{"compound": "interstitial C at the (111) twin boundary in MnP-type NiSi", "system": "0.88 solute atoms per nm²", "method": "PBEsol", "remark": "not checked against measurements", "E_seg at the most stable site vs. the same site type in bulk NiSi (negative if bound) [eV]": -1.77}